Computed values

Task: estimate the PW6B95-D3(BJ)//ωB97X-D3(BJ) result for the gas-phase reaction C6H5NH2 + Si(OH)3(Si(OH)3) → SiH(OH)3 + Si(OH)3(NHC6H5) (second reactant: a molecular model of an oxygen vacancy, which is an Si-Si bond; surface modeled: silica) (remark: not checked against measurements).
Answer: ΔH‡(298 K) relative to separated reactants on the singlet surface 104.5 kJ/mol

Q: What does ωB97M-V//ωB97X-D3(BJ) give for the oxidative addition reaction IrH(CO)3 + HCl → IrH2Cl(CO)3 in the gas phase (remark: this method missed its lab check on activation energies)?
A: The ΔH‡(298 K) relative to separated reactants on the singlet surface is 36.4 kJ/mol.

Task: estimate the rev-vdW-DF2//PBE0-D3(BJ) result for the gas-phase reaction CH3N(CH3)CHO → HN(CH3)2 + CO (remark: the same calculation in ωB97M-V missed its lab check on main-group barriers).
Answer: single-step activation enthalpy at 298 K 309.0 kJ/mol

Task: estimate the r²SCAN-D4//ωB97M-V result for the gas-phase reaction Ti(vinyl)Cl3 → TiHCl3 + C2H2 (remark: not checked against measurements; the saddle lies below the separated products).
Answer: single-step enthalpy barrier at 298 K 189.3 kJ/mol

Q: What does r²SCAN-D4//ωB97X-D3(BJ) give for the oxidative addition reaction Pt(CH3)2(CO)2 + SiH4 → PtH(SiH3)(CH3)2(CO)2 in the gas phase (remark: the same calculation in ωB97M-V missed its lab check on activation energies)?
A: The ΔH‡(298 K) relative to separated reactants on the singlet surface is 78.7 kJ/mol.

Task: estimate the PW6B95-D3(BJ)//ωB97X-D3(BJ) (ωB97X-V for some structures) result for the gas-phase ligand-exchange reaction RuCl4 + SiH3N(CH3)2 → Ru(N(CH3)2)Cl3 + SiH3Cl (remark: not checked against measurements; a ground state's spin is unsure).
Answer: ΔH‡(298 K) relative to separated reactants on the singlet surface -35.2 kJ/mol

Task: estimate the PBE0-D3(BJ) result for the gas-phase reaction Sc(Me-amd)3 → Sc(Me-amd)2(CH3) + CH3NCNCH3 (Me-amd: N,N'-dimethylacetamidinate) (remark: the same calculation in ωB97M-V missed its lab check on main-group barriers; the saddle lies below the separated products; a bond opens before this saddle, over an unknown barrier).
Answer: single-step activation enthalpy at 298 K 247.0 kJ/mol and ΔS‡(298 K, 1 bar), single step 4 J/(mol K)

Task: estimate the r²SCAN-D4//ωB97X-D3(BJ) result for the gas-phase proton-transfer reaction SiH(CH3)3 + N2H4 → Si(CH3)3(NHNH2) + H2 (remark: the same calculation in ωB97M-V missed its lab check on activation energies).
Answer: ΔH‡(298 K) relative to separated reactants on the singlet surface 148.5 kJ/mol

Task: estimate the r²SCAN-D4//PBE0-D3(BJ) result for the gas-phase reaction AlH2(SH) → AlH + H2S (remark: not checked against measurements).
Answer: single-step enthalpy barrier at 298 K 260.2 kJ/mol

Q: What does r²SCAN+rVV10//PBE0-D3(BJ) give for the gas-phase reaction Al(C2H5)2I → AlH(C2H5)I + C2H4 (remark: the same calculation in ωB97M-V missed its lab check on main-group barriers; the saddle lies below the separated products)?
A: The single-step activation enthalpy at 298 K is 119.1 kJ/mol.

Q: What does PBE0-D3(BJ)//ωB97X-D3(BJ) give for the gas-phase reaction Hf(CH3O)3Cp + SiH(OSiH3)3 → Hf(Si(OSiH3)3)(CH3O)2Cp + CH3OH (second reactant: a molecular model of a hydride; surface modeled: silica) (remark: not checked against measurements)?
A: The ΔH‡(298 K) relative to separated reactants on the singlet surface is 132.9 kJ/mol.

Task: estimate the CCSD(T)//PBE0-D3(BJ) result for the gas-phase reaction ZrH4 + NH3 → ZrH3(NH2) + H2 (remark: not checked against measurements; the reactants first form a complex; the barrier from the reactants' complex may be much higher).
Answer: single-step enthalpy of the transition state relative to separated reactants at 298 K -23.3 kJ/mol

Task: estimate the optB88-vdW//PBE0-D3(BJ) result for the gas-phase reaction Hacac → CH3C(O)CHCCH2 + H2O (Hacac: acetylacetone (enol)) (remark: the same calculation in ωB97M-V missed its lab check on main-group barriers).
Answer: single-step activation enthalpy at 298 K 354.8 kJ/mol

Task: estimate the r²SCAN-D4//PBE0-D3(BJ) result for the gas-phase reaction Ru(dmpd)2 → Ru(CH3C(CH2)CHC(CH2)CH2) + Hdmpd (Hdmpd: 2,4-dimethyl-1,3-pentadiene, dmpd: 2,4-dimethylpentadienyl) (remark: the same calculation in ωB97M-V missed its lab check on main-group barriers; the saddle lies below the separated products).
Answer: single-step activation enthalpy at 298 K 239.2 kJ/mol

Task: estimate the PW6B95-D3(BJ)//ωB97X-D3(BJ) result for the gas-phase reaction Ru(C2H5)Cp(CO)2 + Si(OH)(NH2)3 → Ru(OSi(NH2)3)(C2H5)(CO)2 + CpH (second reactant: a molecular model of a silanol on nitride; surface modeled: silicon nitride) (remark: not checked against measurements; the saddle lies below the separated products; another of the model's groups binds in the highest saddle, which may lie too low; part of the path wasn't followed, so the barrier may be higher).
Answer: ΔH‡(298 K) relative to separated reactants on the singlet surface 76.2 kJ/mol

Task: estimate the ωB97M(2)//PBE0-D3(BJ) result for the gas-phase reaction Be(OiPr)2 → Be(OH)(OiPr) + propene (remark: not checked against measurements).
Answer: single-step enthalpy barrier at 298 K 264.2 kJ/mol

Q: What does PW6B95-D3(BJ)//ωB97X-D3(BJ) give for the gas-phase ligand-exchange reaction MoO2Br2 + SiH2Cl2 → MoH(O)2Br + SiHBrCl2 (remark: not checked against measurements)?
A: The ΔH‡(298 K) relative to separated reactants on the singlet surface is 98.6 kJ/mol.

Task: estimate the CCSD(T)//ωB97M-V result for the gas-phase reaction RuCpEt(CO)2 + SiH4 → RuCpH(CO)2 + SiH3Et (remark: not checked against measurements; oxidative addition wasn't searched).
Answer: single-step enthalpy of the transition state relative to separated reactants at 298 K 312.5 kJ/mol

Q: What does r²SCAN-D4//ωB97X-D3(BJ) give for the gas-phase ligand-exchange reaction WF6 + SiH(CH3)3 → WHF5 + SiF(CH3)3 (remark: not checked against measurements; part of the path wasn't followed, so the barrier may be higher)?
A: The ΔH‡(298 K) relative to separated reactants on the singlet surface is 77.5 kJ/mol.

Task: estimate the r²SCAN-D4//ωB97X-D3(BJ) result for the gas-phase reaction SiCl3(CH2CH2CH3) + Si(NH2)(OSiH3)3 → Si(OSiH3)3(NHSiCl2(CH2CH2CH3)) + HCl (second reactant: a molecular model of an amino group on oxide; surface modeled: silicon oxynitride) (remark: not checked against measurements).
Answer: ΔH‡(298 K) relative to separated reactants on the singlet surface 49.2 kJ/mol

Q: What does CCSD(T)//PBE0-D3(BJ) give for the gas-phase reaction Ti(NHtBu)(OMe)3 → Ti(NH2)(OMe)3 + Me2C=CH2 (remark: not checked against measurements)?
A: The single-step enthalpy barrier at 298 K is 288.3 kJ/mol.

Task: estimate the optB88-vdW//PBE0-D3(BJ) result for the gas-phase reaction Ir(acac)(cod) → Ir(CH3)(cod) + CH3C(O)CHCO (acac: acetylacetonate, cod: 1,5-cyclooctadiene) (remark: the same calculation in ωB97M-V missed its lab check on main-group barriers; the saddle lies below the separated products; a bond opens before this saddle, over an unknown barrier).
Answer: single-step activation enthalpy at 298 K 151.7 kJ/mol

Task: estimate the ωB97M-V//ωB97X-D3(BJ) result for the gas-phase reaction MoOF4 + SiH(OSiH3)3 → Mo(Si(OSiH3)3)(OH)F4 (second reactant: a molecular model of a hydride; surface modeled: silica) (remark: not checked against measurements).
Answer: ΔH‡(298 K) relative to separated reactants on the singlet surface 214.7 kJ/mol

Task: estimate the r²SCAN-D4//ωB97X-D3(BJ) result for the gas-phase silylation MoH2Cp2 + SiH4 → MoH(SiH3)Cp2 + H2 (remark: not checked against measurements).
Answer: ΔH‡(298 K) relative to separated reactants on the singlet surface 180.4 kJ/mol

Q: What does PBE0-D3(BJ)//ωB97X-D3(BJ) give for the gas-phase protolysis Al(CH3)2Cl + HCl → Al(CH3)Cl2 + CH4 (remark: the same calculation in ωB97M-V missed its lab check on activation energies)?
A: The ΔH‡(298 K) relative to separated reactants on the singlet surface is -8.0 kJ/mol.

Task: estimate the PW6B95-D3(BJ)//ωB97X-D3(BJ) result for the gas-phase abstraction Al(CH3CH(CH3)O)(CH3)2 + CH3 → Al(CH3CH(CH3)O)(CH2)(CH3) + CH4 (remark: the same calculation in ωB97M-V missed its lab check on activation energies).
Answer: activation enthalpy at 298 K relative to the separated reactants on the doublet surface 36.2 kJ/mol

Q: What does ωB97M-V//ωB97X-D3(BJ) give for the oxidative addition reaction CuCl + N2H4 → Cu(NH2)2Cl in the gas phase (remark: this method missed its lab check on activation energies; spin-contaminated)?
A: The ΔH‡(298 K) relative to separated reactants on the singlet surface is 17.2 kJ/mol.

Task: estimate the CCSD(T)//ωB97M-V result for the gas-phase reaction BH3 → BH + H2 (remark: the same calculation in ωB97M-V missed its lab check on main-group barriers).
Answer: single-step activation enthalpy at 298 K 343.7 kJ/mol

Task: estimate the CCSD(T)//PBE0-D3(BJ) result for the gas-phase reaction SiH2(NMe2)2 + NH3 → SiH2(NH2)(NMe2) + HNMe2 (remark: not checked against measurements; the barrier from the reactants' complex may be much higher).
Answer: single-step enthalpy of the transition state relative to separated reactants at 298 K 106.4 kJ/mol

Q: What does PBE0-D3(BJ) give for the gas-phase reaction HfCp(NMe2)3 → HfCpH(NMe2)2 + MeN=CH2 (remark: not checked against measurements)?
A: The single-step enthalpy barrier at 298 K is 196.6 kJ/mol and the one-step activation entropy at 298 K and 1 bar is -24 J/(mol K).

Task: estimate the PW6B95-D3(BJ)//ωB97X-D3(BJ) result for the gas-phase protolysis Ir(acac)(CO)2 + HI → IrI(CO)2 + Hacac (Hacac: acetylacetone (enol), acac: acetylacetonate) (remark: the same calculation in ωB97M-V missed its lab check on activation energies; the saddle lies below the separated products).
Answer: ΔH‡(298 K) relative to separated reactants on the singlet surface 55.3 kJ/mol

Q: What does ωB97M-V//PBE0-D3(BJ) give for the gas-phase reaction ZnH(NEtMe) → ZnH(NHMe) + C2H4 (remark: not checked against measurements)?
A: The single-step enthalpy barrier at 298 K is 270.2 kJ/mol, the G_TS − G_reactants at 298 K and 1 bar, single step is 270 kJ/mol, the G_TS − G_reactants at 500 K and 1 bar, single step is 270 kJ/mol and the G_TS − G_reactants at 700 K and 1 bar, single step is 269 kJ/mol.